Q: What does DFT (r2SCAN) give for Al7Zn4Ca3 (C2/m)?
A: The bulk modulus is 66 GPa.

Q: What does DFT (r2SCAN) give for RhCu11 (C2/m)?
A: The bulk modulus is 171 GPa.

Q: What does DFT (r2SCAN) give for NbTiY2Si2 (P-4m2) (remark: metallic, and in good metals electrons carry most of the heat)?
A: The bulk over shear modulus is 1.76, the longitudinal sound speed is 5.90 km/s, the transverse sound speed is 3.36 km/s, the mean sound speed is 3.73 km/s, the Debye temperature is 405 K and the minimum lattice thermal conductivity is 0.93 W/(m K).

Q: What does r2SCAN+rVV10 give for AsTe2 (C2/m)?
A: The volume is 29.4 Å³/atom.

Q: What does hybrid DFT (HSE06) give for Tl4RbBr2Cl3 (Immm)?
A: The computed band gap is 3.31 eV.

Q: What does DFT (r2SCAN) give for Ni3Mo2Si (Amm2)?
A: The states at the Fermi level per eV per atom of its element (Mo 4d) is 0.81, the states at the Fermi level per eV per atom of its element (Ni 3d) is 0.75 and the states at the Fermi level per eV per atom of its element (Si 3p) is 0.14.

Task: estimate the r2SCAN shifted to the HSE06 gap result for LuGdO3 (Pnma).
Answer: refractive index at long wavelengths 1.98, electronic permittivity 3.93, refractive index at 589 nm 2.01, birefringence at long wavelengths 0.050, birefringence at 589 nm 0.053 and Abbe number 50

Q: What does DFT (r2SCAN) give for Sc4TiAs5 (I4/m)?
A: The bulk modulus is 98 GPa.

Task: estimate the r2SCAN+U result for Na2CoC2O6 (P-1).
Answer: Neel temperature 8.0 K, mean field temperature 17 K, Curie Weiss temperature -20 K, magnon bandwidth 3.2 meV, fastest magnon speed 2.1 km/s and slowest magnon speed 0.24 km/s

Task: estimate the DFT (r2SCAN) result for GaIn4Mg (Pmmm).
Answer: interband ε2 (3 eV) 6.3 and interband ε2 (5 eV) 1.4

Q: What does DFT (r2SCAN) give for Ni4CoNb (F-43m)?
A: The magnetisation is 0.35 T and the spin polarisation at Fermi level is -5 %.

Q: What does DFT (r2SCAN) give for GaPbTeO6 (P-31c)?
A: The interband ε2 (0.5 eV) is 0.03, the interband ε2 (0.75 eV) is 0.01, the interband ε2 (1 eV) is 0.00, the interband ε2 (1.25 eV) is 0.00, the interband ε2 (1.5 eV) is 0.06 and the interband ε2 (2 eV) is 2.3.

Task: estimate the r2SCAN+U result for Fe2Cu3CaSb2O12 (Pn-3).
Answer: shear modulus 103 GPa, Young's modulus 263 GPa, Poisson ratio 0.28, density 6.11 g/cm³, hydrostatic bulk modulus 203 GPa and universal anisotropy index 0.04

Task: estimate the DFT (r2SCAN) result for PtCo2Zr2 (P4/mbm).
Answer: net magnetic moment 0.28 μB/atom

Q: What does DFT (r2SCAN) give for Nb2SeSBr2 (Imm2)?
A: The electron mass (along b) is 0.74 m_e, the electron mass (along a) is 3.3 m_e and the electron mass (along c) is 4.6 m_e.

Q: What does DFT (r2SCAN) give for YbRu2 (P63/mmc)?
A: The mean Bader basin volume (Yb) is 14.4 Å³ and the mean Bader basin volume (Ru) is 18.7 Å³.

Q: What does DFT (r2SCAN) give for CuCa2NSe (P4/mmm)?
A: The mean electron effective mass is 0.41 m_e.

Task: estimate the DFT (r2SCAN) result for Mo2Cu3O10 (P21/c).
Answer: mean Bader basin volume (Cu) 9.2 Å³, mean Bader basin volume (Mo) 11.3 Å³ and mean Bader basin volume (O) 15.5 Å³

Q: What does r2SCAN+rVV10 give for PtBa2As2 (C2/m)?
A: The permittivity at 633 nm (ε1) is 5.4 and the permittivity at 633 nm (ε2) is 10.

Q: What does r2SCAN+rVV10 give for CaRbSb (P4/nmm)?
A: The field gradient Vzz (Rb) is -0.44 ×10²¹ V/m², the field gradient's asymmetry (Rb) is 0.00, the quadrupole coupling size (Rb) is 1.42 MHz, the highest NQR line (Rb) is 0.708 MHz, the field gradient Vzz (Ca) is 1.53 ×10²¹ V/m² and the field gradient's asymmetry (Ca) is 0.00.

Task: estimate the DFT (r2SCAN) result for MgAgSe2 (P4/mmm).
Answer: shear modulus 34.3 GPa, Young's modulus 89.0 GPa, Poisson ratio 0.30, density 5.86 g/cm³, hydrostatic bulk modulus 73.1 GPa and universal anisotropy index 0.41

Task: estimate the DFT (r2SCAN) result for Pb2Pt (I4/mcm).
Answer: formation energy -0.17 eV/atom

Task: estimate the r2SCAN+rVV10 result for GaSr4As4 (P42/nmc).
Answer: mean interband ε2 from 800 to 2500 nm 5.5

Task: estimate the r2SCAN+rVV10 result for AuAgBr4 (C2/c).
Answer: mean Bader charge (Ag) 0.53 e, mean Bader charge (Au) 0.53 e and mean Bader charge (Br) -0.27 e